Simulation summary

monoclinic Bi2 Fe1 Ga1 O6 [Pc]; r2SCAN+U; total magnetic moment per atom: 0.0 μB/atom
Tl-leucite (TlAlSi₂O₆); DFT (r2SCAN); total magnetic moment per atom: 0.0 μB/atom
Pt3Ga2Sb [Cmcm]; r2SCAN+rVV10; total magnetic moment per atom: 0.0 μB/atom
ZnGaGeN3 [Cm]; DFT (r2SCAN); total magnetic moment per atom: 0.0 μB/atom
Ba3TeO6 [P21/c]; DFT (r2SCAN); total magnetic moment per atom: 0.0 μB/atom
monoclinic Gd3 O6 Sc1 [P2₁/c]; DFT (r2SCAN) (remark: the magnetic order is undecided); total magnetic moment per atom: 0.7 μB/atom
cubic La4 N1 O3 [Pm3̄m]; DFT (r2SCAN); total magnetic moment per atom: 0.0 μB/atom
Co3BeSi4 [R-3m]; DFT (r2SCAN); total magnetic moment per atom: 0.0 μB/atom